Calculations on tetragonal Mg2YSr (P4/mmm, #123) with r²SCAN yield a density of states at the Fermi level of 0.75 per eV per atom.